Calculated properties

Q: What does DFT (PBEsol) give for rhombohedral CuGeMn2O6 [R3, #146]?
A: The formation enthalpy is -1.49 eV atom⁻¹.

Task: estimate the MACE-MPA-0 (machine-learned potential) result for orthorhombic AuCu3Sr4 [Pmm2, #25].
Answer: formation enthalpy -0.26 eV atom⁻¹

Task: estimate the r2SCAN meta-GGA result for monoclinic Mo5Ta2 [C2/m, #12].
Answer: formation enthalpy -0.15 eV atom⁻¹

Task: estimate the r2SCAN meta-GGA result for tetragonal Al4Ca2LiZn3 [P-4m2, #115].
Answer: formation enthalpy -0.25 eV atom⁻¹

Task: estimate the DFT (PBEsol) result for orthorhombic AsBa4NiO8 [Cmmm, #65].
Answer: formation enthalpy -2.20 eV atom⁻¹

Q: What does RPA@r2SCAN give for trigonal Ir2Mo3NiSi3 [P3m1, #156]?
A: The formation enthalpy is 0.10 eV atom⁻¹.

Q: What does HSE06 hybrid DFT give for tetragonal Al3Co2Fe [I4/mmm, #139] (I4/mmm atomic arrangement with 67% mixed pairs) (remark: doubtful: it includes the strain energy of another functional's geometry)?
A: The formation enthalpy is -0.28 eV atom⁻¹.

Task: estimate the DFT (PBEsol) result for rhombohedral Cl6HgNa2Sn [R3, #146].
Answer: formation enthalpy -1.25 eV atom⁻¹

Task: estimate the mBEEF result for spinel magnesium indium selenide (remark: doubtful: it includes the strain energy of another functional's geometry).
Answer: formation enthalpy -0.77 eV atom⁻¹

Q: What does GAM give for Y4NO3 [Pm-3m]?
A: The formation enthalpy is -2.03 eV atom⁻¹.

Task: estimate the MACE-MPA-0 (machine-learned potential) result for tetragonal CoMn2NiPt2 [P4mm, #99] (remark: not the ground state).
Answer: formation enthalpy -0.17 eV atom⁻¹

Task: estimate the SevenNet-0 (machine-learned potential) result for V6AlGa [P-4m2].
Answer: formation enthalpy -0.16 eV atom⁻¹

Q: What does DFT (PBEsol) give for rhombohedral HgPb4Se5 [R-3m, #166]?
A: The formation enthalpy is -0.44 eV atom⁻¹.

Task: estimate the r2SCAN meta-GGA result for tetragonal Al3Fe2Pt [P4/mmm, #123].
Answer: formation enthalpy -0.45 eV atom⁻¹

Task: estimate the rMS-RPBEl result for triclinic AlC4Cs2GaO12 [P-1, #2].
Answer: formation enthalpy -1.64 eV atom⁻¹

Q: What does DFT (PBEsol) give for cubic GaPd2Zr [Fm-3m, #225]?
A: The formation enthalpy is -0.76 eV atom⁻¹.

Q: What does HSE06 hybrid DFT give for tetragonal CoPt6Sn [P4/mmm, #123] (remark: doubtful: it includes the strain energy of another functional's geometry)?
A: The formation enthalpy is -0.46 eV atom⁻¹.

Q: What does r2SCAN meta-GGA give for tetragonal Co2FeIn [P4/mmm, #123]?
A: The formation enthalpy is 0.07 eV atom⁻¹.

Task: estimate the SCAN result for B5PN2Sb2 [I-4m2] (remark: doubtful: it includes the strain energy of another functional's geometry).
Answer: formation enthalpy 0.37 eV atom⁻¹

Q: What does HSE06 hybrid DFT give for trigonal La2PbSe3 [P-3m1, #164] (remark: doubtful: it includes the strain energy of another functional's geometry)?
A: The formation enthalpy is -1.64 eV atom⁻¹.

Q: What does DFT (PBEsol) give for rhombohedral AuBi2Cs3K2 [R-3m, #166]?
A: The formation enthalpy is -0.43 eV atom⁻¹.

Task: estimate the rSCAN result for tetragonal BrCl14P3 [I4/m, #87] (remark: doubtful: it includes the strain energy of another functional's geometry).
Answer: formation enthalpy -0.72 eV atom⁻¹

Q: What does DFT (PBEsol) give for orthorhombic AlBa3SiSn2 [Imm2, #44]?
A: The formation enthalpy is -0.58 eV atom⁻¹.

Q: What does MS-PBEl give for orthorhombic C8H6Br2N2 [Pca2_1, #29] (remark: doubtful: it includes the strain energy of another functional's geometry)?
A: The formation enthalpy is -0.02 eV atom⁻¹.

Task: estimate the OFR2 result for VW2 [I4/mmm].
Answer: formation enthalpy -0.10 eV atom⁻¹

Q: What does r2SCAN+D3(BJ) give for triclinic Au2N4SeTe [P-1, #2] (P-1 atomic arrangement with 100% mixed pairs)?
A: The formation enthalpy is -0.01 eV atom⁻¹.

Task: estimate the HSE06 hybrid DFT result for Ta2Co2SiGe [Pm].
Answer: formation enthalpy 0.08 eV atom⁻¹

Task: estimate the DFT (PBEsol) result for monoclinic Au2MgS2Se2Si [C2, #5].
Answer: formation enthalpy -0.48 eV atom⁻¹

Q: What does TPSS give for rhombohedral Pb5S2SeTe2 [R-3m, #166] (remark: doubtful: it includes the strain energy of another functional's geometry)?
A: The formation enthalpy is -0.50 eV atom⁻¹.

Q: What does RPA@r2SCAN give for cubic CrMn2 [Fd-3m, #227]?
A: The formation enthalpy is 0.13 eV atom⁻¹.

Q: What does MACE-MPA-0 (machine-learned potential) give for Hf2Sn [I4/mmm]?
A: The formation enthalpy is -0.29 eV atom⁻¹.

Q: What does DFT-LDA give for tetragonal Br2Cl4TeTl2 [I4/mmm, #139]?
A: The formation enthalpy is -1.03 eV atom⁻¹.